First-principles data

crystal; system; functional; quadrupole coupling eQVzz/h of ⁶⁹Ga [MHz]; net spin on the atom (in its Voronoi cell) [electrons]
GaN; Ga-site Co (CoGa), charge -1, spin 3/2, about C3v symmetry, nucleus: Ga with 4 N at 1.94 to 1.95 Å, 5.17 Å from the atom with the most spin; DD-PBE0 on HSE06 geometries; -1.81; 0.001